{"formula": "Cr₃Si₄ (110) surface", "sg": "No. 139", "case": "d_slab = 4.3 Å", "xc": "DFT (LDA)", "density of states within about 0.2 eV of the Fermi level [states/eV per atom]": 0.989, "largest spin moment on one atom [μB]": 0.000}